{"compound": "AuCu3-type In3Y", "space_group": "Pm-3m, cubic", "system": "(001) in-plane biaxial strain of +0.5%", "method": "DFT (PBEsol)", "density of states within about 0.2 eV of the Fermi energy [states/eV per atom]": 0.443, "average Fermi velocity [10⁵ m/s]": 7.263, "Drude plasma energy ħω_p averaged over directions [eV]": 6.403, "Drude ħω_p (ab-plane component) [eV]": 6.318, "unscreened plasma frequency along c [eV]": 6.570, "ρ0λ averaged over transport directions [10⁻¹⁶ Ω m²]": 10.97}
{"compound": "tetragonal C2NbTi", "space_group": "P4/mmm, tetragonal", "method": "DFT (PBEsol)", "density of states within about 0.2 eV of the Fermi energy [states/eV per atom]": 0.319, "average Fermi velocity [10⁵ m/s]": 6.418, "Drude plasma energy ħω_p averaged over directions [eV]": 5.944, "Drude ħω_p (ab-plane component) [eV]": 5.887, "unscreened plasma frequency along c [eV]": 6.058, "ρ0λ averaged over transport directions [10⁻¹⁶ Ω m²]": 9.505}
{"compound": "tetragonal NiRhTi2", "space_group": "P4/mmm, tetragonal", "method": "WC", "density of states within about 0.2 eV of the Fermi energy [states/eV per atom]": 1.129, "average Fermi velocity [10⁵ m/s]": 2.759}
{"compound": "α-Sn", "space_group": "Fd-3m", "system": "+2% uniaxial strain along [111], other dimensions held", "method": "PW91+SOC", "density of states within about 0.2 eV of the Fermi energy [states/eV per atom]": 0.078}
{"compound": "beta-brass (CuZn)", "space_group": "Pm-3m, cubic", "system": "under an applied pressure of 8 GPa", "method": "r2SCAN meta-GGA", "density of states within about 0.2 eV of the Fermi energy [states/eV per atom]": 0.229, "average Fermi velocity [10⁵ m/s]": 14.13, "Drude plasma energy ħω_p averaged over directions [eV]": 10.06, "ρ0λ averaged over transport directions [10⁻¹⁶ Ω m²]": 6.918}
{"compound": "rocksalt AsSc", "space_group": "Fm-3m, cubic", "system": "under an applied pressure of 4 GPa", "method": "DFT (PBEsol)", "density of states within about 0.2 eV of the Fermi energy [states/eV per atom]": 0.138, "Drude plasma energy ħω_p averaged over directions [eV]": 3.295, "ρ0λ averaged over transport directions [10⁻¹⁶ Ω m²]": 34.88}
{"compound": "trigonal CuNiSn2", "space_group": "P-3m1, trigonal", "method": "DFT (PBE)", "density of states within about 0.2 eV of the Fermi energy [states/eV per atom]": 0.406, "average Fermi velocity [10⁵ m/s]": 8.349}
{"compound": "diamond-cubic Ge", "space_group": "Fd-3m", "experiment": "shear modulus = 54.8 GPa, Young's modulus = 128 GPa, C11 = 128.4 GPa (single crystal), C12 = 48.26 GPa, C44 = 68 GPa (cubic)", "method": "DFT (PBEsol)", "density of states within about 0.2 eV of the Fermi energy [states/eV per atom]": 0.018, "Voigt–Reuss–Hill shear modulus [GPa]": 47.92, "VRH Young's modulus [GPa]": 116.2, "elastic tensor component C11 [GPa]": 114.5, "elastic tensor component C12 [GPa]": 43.81, "elastic tensor component C44 [GPa]": 58.77}